r²SCAN+rVV10 gives strontium hexaborate (P3_1) a net moment of 0.0 μB per atom.

r2SCAN meta-GGA predicts that Ca4Ti3GeO12 (P21/c) has a net moment of 0.0 μB per atom.

r²SCAN+rVV10 predicts that ThMg2Ge2 (P-3m1) has a net moment of 0.0 μB per atom.

r2SCAN meta-GGA gives Ni2Po2I (R-3m) a net moment of 0.0 μB per atom.

r2SCAN meta-GGA gives CaPdH (P4/mmm) a net moment of 0.0 μB per atom.

GGA-PBEsol predicts that YRh3B2 (P6/mmm) has a net moment of 0.0 μB per atom.

GGA-PBEsol gives beta-molybdenum diboride (R-3m) a net moment of 0.0 μB per atom.

r2SCAN meta-GGA gives VMoPt (P4/mmm) a net moment of 0.5 μB per atom.

r²SCAN+rVV10 predicts that CsSiPTe (I-4) has a net moment of 0.0 μB per atom.

r²SCAN+rVV10 predicts that BaPbI (P4/nmm) has a net moment of 0.0 μB per atom.

r²SCAN+D4 gives Hg3MoO6 (R3m) a net moment of 0.0 μB per atom.

r²SCAN+D4 gives AgGe2As3 (Cmc2_1) a net moment of 0.0 μB per atom.